CH$_{4}$ on hexagonal La$_{2}$O$_{3}$(0001) fluorinated to 15.0 F per nm², coverage 0.83 per nm², intact; r2SCAN+rVV10 (remark: one of several forms of this termination; the surface is metastable, as it has a lower form); shortest interfacial C-La bond, adsorbate C to substrate La: 3.19 Å; largest-magnitude change in C-H bond length on adsorption (signed): 0.004 Å